## substitutional N on the O site near the interface of Al2O3 on Al0.25Ga0.75N(0001), depth 4.7 Å in a-Al2O3 from interface 1 with the Ga face (0001) of Al0.25Ga0.75N, site with 3 Al neighbours
HISS results
remark: one site in one model; shallow levels aren't counted; includes a wider rearrangement of the stack
thermodynamically stable charge state for EF at the Al0.25Ga0.75N valence band maximum: 2 e
stable charge state at the CBM of Al0.25Ga0.75N: -1 e

## P-for-Si substitution at a Si dangling bond with three N back-bonds near the interface of Si3N4 on polar Al0.25Ga0.75N surfaces, a-Si3N4/Al0.25Ga0.75N(000-1) N-face, interface 2, 1.0 Å into the a-Si3N4
HSE06 hybrid DFT results
remark: one site in one model; shallow levels aren't counted; the defect moves or rebonds away from this site
thermodynamically stable charge state for EF at the Al0.25Ga0.75N valence band maximum: 2 e
stable charge state at the CBM of Al0.25Ga0.75N: -1 e

## an O vacancy near the interface of SiO2 on the polar faces of Al0.25Ga0.75N, 4.7 Å into the amorphous SiO2 from interface 2, the N face, (000-1), of Al0.25Ga0.75N against SiO2, at a site bonded to 2 Si
TASK results
remark: one site in one model; shallow levels aren't counted; its rebonding leaves an atom further out short of a bond
thermodynamically stable charge state for EF at the Al0.25Ga0.75N valence band maximum: 2 e
stable charge state at the CBM of Al0.25Ga0.75N: 0.00 e